DFT results

Mg in place of Ga paired with Hf in place of Ga at the 180° domain wall on (21-30) in wurtzite GaN, an IDB* with a kink every 2½ cells, whose step moves those kinks, charge 0, defect at (0.333, 0.667, 0) and (-0.667, -0.333, 0) of the non-polar parent's cell, one defect per 87 Å² of wall
functional: r2SCAN on r2SCAN+rVV10 geometries
remark: not checked against measurements
defect–domain-wall binding energy (positive = attractive): 0.128 eV
abs(ΔE) between the two domains: 0.000 eV

Gd_Al substitutional defect at the 180° DW on (10-10) in wz-AlN, the zigzag inversion boundary IDB*, charge 0, one defect per 185 Å² of wall
functional: LDA on r2SCAN+rVV10 geometries
remark: not checked against measurements
defect–domain-wall binding energy (positive = attractive): 0.055 eV
abs(ΔE) between the two domains: 0.000 eV

P_N substitutional defect at the 180° DW on (10-10) in wz-AlN, the zigzag inversion boundary IDB*, charge 0, one defect per 185 Å² of wall
functional: PBEsol on r2SCAN+rVV10 geometries
remark: not checked against measurements
defect–domain-wall binding energy (positive = attractive): 0.036 eV
abs(ΔE) between the two domains: 0.000 eV

Y on the Hf sublattice at the 180° domain boundary on (010) in polar orthorhombic Hf0.5Zr0.5O2 (Pca2_1, No. 29), with the tetragonal pattern kept and the polar layers in register, cations ordered in planes that alternate along c, at -1% biaxial strain across the polar axis, charge -1, defect at (0, 0, 0) of the non-polar parent's cell, one defect per 53 Å² of wall
functional: LDA on r2SCAN+rVV10 geometries
remark: not checked against measurements; the wall slides freely from some places; the wall is held partway through a step, so it depends on the defects' spacing; uncorrected for its images' field, which can attract the wall
defect–domain-wall binding energy (positive = attractive): 0.409 eV